[r2SCAN with HSE06 band edges] rutile magnesium fluoride (P4₂/mnm, tetragonal), interstitial C atom (Cᵢ) (remark: a lower state may be missing; the guest may have taken a host atom's site; an unsure finite-size correction; the host's gap may be too narrow): E(−1/−3) - E_VBM = 8.95 eV, E_CBM - E(−1/−3) = 0.52 eV
[r2SCAN] W (Im-3m), Ru on W's site next to a vacancy of W, in the lowest form on its migration path (remark: the same calculation in PBEsol missed its lab check): trace of the relaxation volume tensor = -7.7 Å³
[HISS + one-dimensional multiphonon theory with HSE06 coupling] IGZO (P2/m, monoclinic), pair made of a Li dopant on a Zn site and an In vacancy (LiZn–VIn), with an ordered cation distribution, In sublattice site surrounded by 6 O at 2.19 Å on average, net spin moment 2 μB when the charge is 0 and 1 μB when it is -1 (remark: the same atoms are lower as another defect; from an extrapolated curve; near or past the s-wave limit, so it only shows fast capture; such values missed their lab check badly, and real capture can be far faster): direct multiphonon-emission cross section for valence-band hole capture at 300 K, q = -1 = 8.7e-14 cm²
[transition-state theory on r2SCAN+rVV10] hydrogenated a-C containing 36 atom % H (C₉₆H₅₄ supercell), one HCl molecule, one amorphous cell, at the diffusion path's bottleneck, nearest atom 1.69 Å from its center in the gas-free matrix, minimum penetrant–matrix distance H–H 2.07 Å (remark: not checked against measurements; the glass is a bond-switching model; for the intact gas, which may also react with the glass; uncertain by an order of magnitude or more; a real film may be far more permeable): cell-specific log10 permeability (mol/(m s Pa), dilute gas, T = 200 °C) = -35.7, cell-specific log10 permeability (mol/(m s Pa), dilute gas, T = 400 °C) = -29.6
[ωB97M-V/SMD//B3LYP-D4] second transition state in the aqueous cleavage of the Ga-O bond of Ga(OH)2(H2O)-OZn(OH)(H2O)2 (a cluster model of an oxide of In, Ga, Zn or Sn, such as IGZO or ITO) by H3PO4, 3 further explicit waters, etchant at 1 mol/L, a path on which the metal first binds the new group; at this point: Ga-O breaks: Wiberg bond index of the Ga–O bond to the leaving group = 0.09, IAO charge on the central Ga atom = 1.35 e, IAO atomic charge on the departing O atom = -1.05 e
[r2SCAN+rVV10] a-Al₂O₃ (7.2 OH/nm²), reaction [C5H7O2]* + MoCl5 → Cl* + [C5H7O2]MoCl4* at a full inhibitor layer of acetylacetone (enol) (bound by Hacac + OH* → C5H7O2* + H2O; 3.6 per nm²), less one molecule per cell,, slab cell with a surface area of 1.11 nm² (remark: an unconfirmed saddle; one patch of a glass that a learned potential made; the slab has a lower form): QTAIM charge of the reacting Al atom at the transition state = 2.59 e, QTAIM charge of the reacting O atom at the transition state = -1.33 e, QTAIM charge of the reacting Mo atom at the transition state = 2.00 e, QTAIM charge of the reacting Cl atom at the transition state = -0.60 e
[harmonic transition-state theory on r2SCAN+rVV10//rev-vdW-DF2] MoH* + H* → Mo* + H₂* on an Si-terminated Mo₅Si₃(110) slab (remark: the same calculation in rev-vdW-DF2 missed its lab check on barriers; only an estimate, as no saddle converged): log10(k_f/s⁻¹) at 200 °C, per site at unit coverages = 2.1, log10(k_f/s⁻¹) at 300 °C, per site at unit coverages = 4.1, log10(k_f/s⁻¹) at 400 °C, per site at unit coverages = 5.5, log₁₀(k_−1/s⁻¹), reverse step, per site with θ = 1 for each reacting adsorbate, T = 300 °C = 11.5
[harmonic transition-state theory on optB88-vdW//rev-vdW-DF2] the reaction CH3NH2* → CH3NH* + H* on Ru/Si-terminated CsCl-type RuSi(110) (remark: the same calculation in rev-vdW-DF2 missed its lab check on barriers): log10 of the forward rate coefficient in s⁻¹ at 200 °C = 2.1, log10 of the forward rate coefficient in s⁻¹ at 300 °C = 4.0, log10 of the forward rate coefficient in s⁻¹ at 400 °C = 5.4, log₁₀(k_−1/s⁻¹), reverse step, per site with θ = 1 for each reacting adsorbate, T = 300 °C = 6.6, base-10 logarithm of the reactive sticking coefficient at 300 °C = -3.3
[PBEsol ΔSCF on r2SCAN+rVV10 geometries] dried amorphous SiO₂ substrate with exposed, strained silicon sites and 1.4 × 10¹⁴ free OH groups per cm², surface Si atom (bonded to 3 O, and to F of the adsorbate; 1.3 Å below the adsorbate-free surface's top heavy atom; one of 2 alike) beside reacted ClF3 (split into ClFO (with O from the slab, with no bond to the surface) and 2 × F (on Si)), surface coverage 0.69 nm⁻² (remark: its lab check passed, but had no case like this; one small patch, and a learned potential made the glass; the surface is metastable, as it has a lower form; other products may be lower): Si 2p3/2 BE (vs. E_vac of the adsorbate-free surface, one-point calibration to experiment) = 109.18 eV, Si 2p3/2 BE shift from the substrate signal = 0.61 eV
[optB88-vdW//r2SCAN+rVV10] TiN(100) (clean surface), reaction Ru(EtCp)(dmpd) → Ru(dmpd)* + EtCp* (Ru(EtCp)(dmpd) = (2,4-dimethylpentadienyl)(ethylcyclopentadienyl)ruthenium) at a full inhibitor layer of butanal (bound by butanal → C4H7O* + ½ H2; 5.6 per nm²), less one molecule per cell,, slab cell with a surface area of 1.78 nm² (remark: not checked against measurements; a structure isn't fully relaxed; a surface atom is drawn up, over an unknown barrier; from a constrained structure, not a true saddle; its electronic state is in doubt): apparent activation energy relative to the separated reactants = 5.93 eV, surface reaction barrier starting from the adsorbed state = 6.86 eV, shift of the transition-state energy by the inhibitor, inhibited less uninhibited surface, each at its best site = 5.74 eV
[r2SCAN+rVV10] layered hexagonal GaN alloyed with Zn and Ta (33.3% and 16.7% of the cation sublattice, respectively), flat layers imposed, relaxed lattice parameters and positions (zero stress), one Ga₂₄Zn₁₆Ta₈N₄₈ SQS, no configurational averaging: cell volume normalised by the number of cation sites = 23.13 Å³, axial ratio c/a = 1.382
[r2SCAN-D4//PBE0-D3(BJ)] the gas-phase reaction SiH2(PH3) → SiH2 + PH3 (remark: not checked against measurements): bond dissociation energy at 298 K (as an enthalpy) = 126.1 kJ/mol
[HSE06] SrTl (Pm-3m, cubic), r2SCAN-optimized geometry: average Fermi velocity = 10.1 ×10⁵ m/s
[DD-PBE0 on HSE06 geometries] cubic yttrium oxide (Ia-3, cubic), interstitial H atom (Hᵢ), charge 0, spin 1/2, about C3 symmetry, nucleus: H with 6 O at 2.43 to 2.51 Å and 4 Y at 2.44 to 2.48 Å, part of the defect and with the most spin (remark: this charge is never the stable one): isotropic hyperfine constant a of the ¹H nucleus = 1150 MHz, ¹H dipolar hyperfine coupling T (A∥ = a_iso + 2T) = 0.85 MHz, local spin population from Voronoi analysis = 0.632 electrons
[r2SCAN-D4//PBE0-D3(BJ)] the gas-phase reaction MoHCl3(PMe3)2 → MoCl2(PMe3)2 + HCl (remark: not checked against measurements; a ground state's spin is unsure): ΔH_rxn at 298 K = 175.3 kJ/mol
[RPBE//rev-vdW-DF2] AlH2(CH3) adsorbed on Al-terminated γ-TiAl(110) (remark: the same calculation in rev-vdW-DF2 missed its lab check on binding energies): harmonic Gibbs free energy of adsorption at 10 Pa and 200 °C = -0.21 eV, harmonic Gibbs free energy of adsorption at 10 Pa and 300 °C = 0.05 eV, harmonic Gibbs free energy of adsorption at 10 Pa and 400 °C = 0.31 eV